{"formula": "(111)-oriented antifluorite dilithium sulfide surface", "sg": "Fm-3m", "case": "16.5 Å thick", "xc": "HSE03", "conduction band minimum below the vacuum level [eV]": 1.02}
{"formula": "(001)-oriented NaMgAs surface", "sg": "P4/nmm", "case": "7.2 Å thick", "xc": "PBEsol", "conduction band minimum below the vacuum level [eV]": 2.00}